DFT results

cubic LaAlO<sub>3</sub>(110)/rhombohedral GeSb<sub>2</sub>Te<sub>4</sub>(0001) interface; r²SCAN+rVV10 with HSE06 band edges (remark: this method missed its lab check); CBO (LaAlO<sub>3</sub> − GeSb<sub>2</sub>Te<sub>4</sub>) 1.86 eV